{"compound": "CoNi", "system": "film, in (001) orientation,, about 8 Å thick ({10-11} on the underlying hexagonal axes), with Ir for the outermost Co", "method": "PBEsol+DMFT", "maximum long-time d-shell magnetic moment in the paramagnetic phase [μB]": 0.988, "largest equal-time local magnetic moment of any d shell [μB]": 1.662, "quasiparticle mass renormalization": 2.110}